Formula  Space group  System  Method  Remark  Result
a-Si:H with 10 at.% H (H$_{12}$Si$_{108}$ model)  -  reaction Si-Si + H2O → Si-OH + H-Si of one molecule with one Si-Si bond, at one representative 2.35 Å bond, attacked Si coordinated to 4 Si, leaving Si coordinated to 4 Si at 98°, 100° and 102° to that bond  transition-state theory on r2SCAN+rVV10  not checked against measurements; a learned potential made the glass; other bonds change too; the highest of 3 saddles; no tunnelling or back reaction  log10(A/s⁻¹) at 25 °C (ZPE term included in A) 15.3; intrinsic rate constant at 400 °C with the molecule in place at the bond (log10 of the value in s⁻¹) 7.0; log10(A/s⁻¹) at 400 °C (ZPE term included in A) 13.8; intrinsic rate constant at 900 °C with the molecule in place at the bond (log10 of the value in s⁻¹) 9.5; log10(A/s⁻¹) at 900 °C (ZPE term included in A) 13.4
bare a-HfO$_2$  -  reaction Hf* + SiCl4(g) → [1 Si in Hf's place]* + HfCl4(g) at a top Hf atom (originally bonded to 5 O), 1.19 nm^2 surface supercell  ωB97M-V//r2SCAN+rVV10  not checked against measurements; one patch of a glass that a learned potential made  energy change of the conversion reaction 0.03 eV
zinc selenide  F$\bar{4}$3m, #216  intrinsic-type stacking fault on the (111) plane, normal strain of −3% across the plane (negative = compressive), σ$_⊥$ held at the resulting value and its work included  LDA on r2SCAN geometries  -  change in electron potential energy across the fault in the direction of the cation face 0.004 eV
gaseous CrBr2  -  name: chromium dibromide  ωB97M-V//ωB97X-D3(BJ)  spin-contaminated  cation relaxation energy (E$_{relaxed}$ − E$_{neutral}$ geometry) -0.24 eV
regular Si-O bond near the interface of SiO2 on Si0.5Ge0.5(001) strained to Si  -  0.6 Å into the Si0.5Ge0.5 from interface 1, total charge 0, reaction: Si-O + H2 → Si-H + H-O  r2SCAN meta-GGA  one path at one site in one model; the reactants have a lower arrangement; only H's modes are counted; not checked against measurements  ΔZPE of the forward barrier for H -0.009 eV; ZPE(TS) − ZPE(initial state), D isotope -0.006 eV; ZPE correction to the reverse activation energy (H) -0.144 eV; ZPE(transition state) − ZPE(final state) for deuterium -0.102 eV; zero-point energy of the products minus that of the reactants, with hydrogen 0.135 eV; reaction ZPE change, products minus reactants, with D 0.095 eV
a-InGaZnO (In:Ga:Zn = 2:2:1)  -  O atom (bonded to 2 In, 1 Ga and 1 Zn at 1.94 to 2.24 Å) (the 3rd highest in coupling of 3 such), pristine structure from quench run 1  HSE06 on r2SCAN geometries  such values missed their lab check; a learned potential made the glass  NQCC C_Q for ¹⁷O -1.09 MHz
clean AlN(10$\bar{1}$0) slab  -  O atom (bonded to H and C, and to Al of the surface) of intact adsorbed MeOH, coverage = 1.08/nm2  HSE06 ΔSCF on r2SCAN+rVV10 geometries  its lab check passed, but had no case like this; at best metastable, as a reacted form is lower  O 1s BE (vs. E$_{vac}$ of the adsorbate-free surface, one-point calibration to experiment) 539.88 eV
Si-substituted Al$_{0.75}$Sc$_{0.25}$N in the zinc blende structure, 6.25% of cation sites, charge-balanced by empty cation sites (2.08% of cation sites)  -  fully relaxed Al$_{32}$Sc$_{12}$Si$_3$N$_{48}$ supercell, one special quasi-random structure  DFT-LDA  not checked against measurements  E − E$_{wz}$ 89.9 meV per formula unit
interstitial O in amorphous InGaZnO4 of low density (5.53 g/cm³)  -  at a site where it rests at charge 0 as a peroxide ion, with O bonded to Zn at 2.00 Å, In at 2.12 Å, Zn at 2.35 Å, In at 2.64 Å, and O bonded to In at 2.09 Å  HSE06 (relaxed in HSE06)  a learned potential made the glass; not checked against measurements, and a related check on crystals missed; the RPA puts such levels lower in energy; one site in one model  (0/2-) CTL below the CBM 1.54 eV
aqueous cleavage of the Ge-Ge bond of Ge(OH)2-Ge on an edge of a ten-atom cage cut from germanium and capped with H, as on a (100) face (a cluster model of germanium) by HF  -  1 M etchant, 3 more waters treated explicitly, associative channel  ωB97M-V/SMD//B3LYP-D4  this method missed its lab check  electronic energy of the third intermediate relative to the separated reactants (with the bond broken and a new group on the center) 64.0 kJ/mol; ΔE$_{elec}$(separated reactants → TS4, H transfer) 74.5 kJ/mol; electronic energy of the exit-channel complex relative to the separated-reactant asymptote -49.0 kJ/mol
SiF$_3$ on Mo(321) with 16.2 preadsorbed Si atoms per nm²  -  cell cross-section 1.11 nm^2  rev-vdW-DF2  this method missed its lab check on clean surfaces  formation energy referenced to gas-phase HF, SiH$_4$ and H$_2$ -4.22 eV; weakening of adsorption relative to the clean surface (positive if weaker) 1.11 eV
stack of MoSe2, MoSe2 and WSe2 (bottom to top) in AbA BaB CbC stacking  -  bottom-up stacking notation, uppercase anions, strained into a commensurate 1×1 cell  r2SCAN+rVV10  not checked against measurements  share of the CBM partial charge density in layer 2 from the bottom 52 %; share of the CBM partial charge density in layer 3 from the bottom 8 %
boron carbide  Cm, #8  Cr interstitial  r2SCAN with HSE06 band edges  a lower state may be missing; less sure for a partly filled d or f shell; a charge may not be stable; an unsure finite-size correction; the host's gap may be too narrow  (3+/2+) CTL above the VBM 0.24 eV; (3+/2+) CTL below the CBM 3.56 eV
free-standing 2H-MoS$_2$ monolayer with an Pt interstitial inside the layer  -  -  dielectric-dependent range-separated hybrid r2SCAN  the same atoms are lower as another defect; such values missed their lab check  (2+/+) CTL above the VBM 0.30 eV; (2+/+) CTL below the CBM 2.46 eV; ε(+2/+1) vs. vacuum -6.36 eV; (+/0) CTL above the VBM 1.29 eV; (+/0) CTL below the CBM 1.47 eV; ε(+1/0) vs. vacuum -5.37 eV
amorphous ternary oxide containing indium and zinc in a mole ratio of 1 to 2  -  Zn atom (neighbours O at 1.95, 2.03, 2.04 and 2.49 Å; H at 1.69 Å; nearest metal In at 2.89 Å; 1.69 Å from the defect) at interstitial H (charge -1; as H on metal; nearest metals Zn at 1.7 Å, Zn at 1.8 Å, In at 2.1 Å, Zn at 3.1 Å and Zn at 3.7 Å)  r2SCAN ΔSCF  not checked against measurements; a learned potential made the glass; usually not the lowest form at this charge; without the cell's charged background, about 0.2 eV higher per unit of positive charge  ΔBE(Zn 2p) relative to the Zn mean in the defect-free film 0.13 eV
c-silicon  -  C-Sn pair ($\mathrm{C_{i}}$–$\mathrm{Sn_{Si}}$), charge +1, Cs symmetry, local vibrational mode: the 2nd highest of 2  r2SCAN meta-GGA  -  Δω$_{harm}$ (¹²C→¹³C at defect C) -22.5 cm-1; harmonic frequency shift on substituting ³⁰Si for ²⁸Si at a neighboring site 1.78 Å from the defect C atom -4.7 cm-1
reaction Ti(CH3NCH2)(N(CH3)2)* → Ti(N(CH3)2)* + CH3NCH2* on N/Ti-terminated TiN(100)  -  -  r2SCAN+rVV10//rev-vdW-DF2  the same calculation in rev-vdW-DF2 missed its lab check; the top lies below the separated reactants or products  reaction barrier measured from the adsorbed reactant 2.22 eV
substitutional N at the O site in a-InGaZnO with In:Ga:Zn = 3:2:1  -  charge +1, as N bonded to an O, with O bonded to Zn at 1.98 Å, Zn at 2.20 Å, and N bonded to Ga at 1.94 Å, In at 2.13 Å, In at 2.23 Å  r2SCAN meta-GGA  a learned potential made the glass  interatomic distance of the O–N bond 1.499 Å; highest harmonic wavenumber of the defect with the host atoms frozen 819 cm-1; Bader partial charge on that oxygen -0.84 e; Bader partial charge on that nitrogen -0.91 e
the reaction RuO(OH)* → RuO* + OH* on Ru(10-11)  -  -  r2SCAN+rVV10//rev-vdW-DF2  this method puts whole depositions too far uphill  reaction energy with each species adsorbed separately 0.07 eV
amorphous In-Ga-Zn oxide (In:Ga:Zn = 5:1:3)  -  In atom (bonded to 6 O; 3.58 Å from the defect) at an O vacancy (charge 0; the missing O was bonded to 2 In, 1 Ga and 1 Zn; nearest metals Ga at 1.8 Å, In at 2.1 Å, In at 2.1 Å, Zn at 2.5 Å and Ga at 3.5 Å)  r2SCAN meta-GGA  not checked against measurements; a learned potential made the glass; with the core hole its sign may differ  initial-state In 1s core-level shift (CLS) from the mean In binding energy in the defect-free film 0.10 eV; initial-state In 1s core-level shift (CLS) from the same atom's binding energy in the pristine structure 0.25 eV
initially bare InP(110), after adsorbing 5.4 F per nm²  -  reaction HF(g) → F(surface) + 1/2 H2(g), 1.47 nm² cell  RPBE//r2SCAN+rVV10  r2SCAN+rVV10 missed its lab check on metals; a rebuilt layer, which a real surface needn't reach  average reaction energy from zero to this coverage -0.31 eV
β-silicon nitride  -  H-C pair ($\mathrm{H_{i}}$–$\mathrm{C_{Si}}$), charge 0, spin 1/2, about Cs symmetry, nucleus: N with 1 C at 1.47 Å and 2 Si at 1.77 to 1.80 Å, 1.47 Å from the atom with the most spin, mean of 2 alike  r2SCAN on HSE06 geometries  this charge is never the stable one  local spin population from Voronoi analysis 0.058 electrons
gas-phase dissociative electron attachment e⁻ + InMe2(StBu) → InMe2 + StBu⁻  -  -  PBE0-D3(BJ)//ωB97X-D3(BJ)  not checked against measurements  0 K thermochemical threshold energy 1.21 eV
thiophene adsorbed on amorphous SiO2 with 4.1 OH per nm²  -  coverage 0.69 × 10¹⁴ cm⁻², molecular state  rev-vdW-DF2//r2SCAN+rVV10  the same calculation in r2SCAN+rVV10 missed its lab check; one small patch, and a learned potential made the glass; the surface is metastable, as it has a lower form  adsorption energy, defined as E(adsorbate/surface) − E(surface) − E(free adsorbate) -0.61 eV
amorphous In-Ga-Zn oxide (In:Ga:Zn = 10:1:1)  -  In atom (bonded to 6 O at 2.09 to 2.29 Å), defect-free, quenched sample 1  r2SCAN with semicore states  such values missed their lab check, which had only other elements; a learned potential made the glass  indium-115 quadrupolar coupling C_Q 230 MHz
isolated Co⁰–As⁰ atom pair  -  lowest-energy electronic state found  scalar-relativistic r2SCAN  -  energy spacing of the two most stable electronic configurations identified at an interatomic distance of 0.25 Å 0.71 eV; energy spacing of the two most stable electronic configurations identified at an interatomic distance of 0.3 Å 0.09 eV; energy spacing of the two most stable electronic configurations identified at an interatomic distance of 0.35 Å 0.83 eV; energy spacing of the two most stable electronic configurations identified at an interatomic distance of 0.4 Å 0.33 eV; energy spacing of the two most stable electronic configurations identified at an interatomic distance of 0.45 Å 0.05 eV; energy spacing of the two most stable electronic configurations identified at an interatomic distance of 0.5 Å 0.19 eV
TS2 for aqueous Ge–Si hydrolysis of GeH(GeH$_3$)(SiH$_3$)-SiH$_3$ (SiGe cluster model) by H2O  -  3 further explicit waters, in pure water, direct path with no adduct; at this point: 2 H transfers  B3LYP-D4/C-PCM  -  Ge(central)–Si(leaving) bond length 4.323 Å; imaginary-mode frequency ν$_i$ (magnitude) 640 cm-1
O vacancy occupied by a single H atom in amorphous In-Ga-Zn-O (In:Ga:Zn = 2:3:1)  -  -  r2SCAN meta-GGA  a learned potential made the glass; not checked against measurements; in r2SCAN it would probably ionise first at some sites  σ$_{sites}$ of the minimum single-hop barrier for H moving from a metal to a hydroxyl, q = +1 0.32 eV; spread (1σ) over sites in the smallest single-hop diffusion barrier of H among the cations, charge state +1 0.60 eV
amorphous Ga2O3  -  O atom (neighbours Ga at 1.87 Å (which has 3 O), Ga at 1.87 Å (4 O), Ga at 1.94 Å (5 O); 2.42 Å from the defect) at an O vacancy (charge 0; the missing O was bonded to 3 Ga; nearest metals Ga at 1.3 Å, Ga at 1.7 Å, Ga at 3.0 Å, Ga at 3.2 Å and Ga at 3.3 Å)  r2SCAN meta-GGA  such values missed their lab check; a learned potential made the glass; includes a lasting rearrangement of the glass  NQCC C_Q for ¹⁷O 5.84 MHz; electric field gradient asymmetry parameter 0.29
GeH$_2$I + H channel of gas-phase GeH$_3$I dissociation  -  -  PBE0-D3(BJ)//ωB97X-D3(BJ)  not checked against measurements  ΔE$_{diss}$(0 K) 3.30 eV
gaseous GeF4(AsH3)  -  -  PBE0-D3(BJ)  -  R(Ge-F), central atom-ligand 1.691 Å; R(Ge-As), central atom-ligand 3.521 Å; partial charge on the central Ge from IAO population analysis 2.01 e; Q$_{Bader}$ of the central Ge 2.72 e
single H2O inserted into amorphous In-Ga-Zn oxide (4:2:3 cation ratio) as an intact molecule or an OH pair  -  Fermi level at the conduction band minimum, against water vapour  HISS  a learned potential made the glass; not checked against measurements, and a related check on crystals missed; without dispersion  standard deviation over sites beside voids of the formation energy (charge 0, as two hydroxyls) 0.38 eV; standard deviation over sites beside voids of the formation energy (charge 0, as a whole molecule) 0.20 eV